Computed values

According to r²SCAN molecular dynamics, the recoil ejection of As from the surface of adsorbate-free In₀.₅Ga₀.₅As(110) (kick 25° from the outward normal at a random open azimuth to the As atom, which has 2 As-In and 1 As-Ga bonds to the surface and is outermost, 1.46 nm² cell at 0 K, one trajectory after a recoil of 7.719 eV) has a rise of the As (at 156.65 fs) of 3.55 Å, a rise of the As (at 197.37 fs) of 4.02 Å and a rise of the As (at 252.64 fs) of 4.54 Å.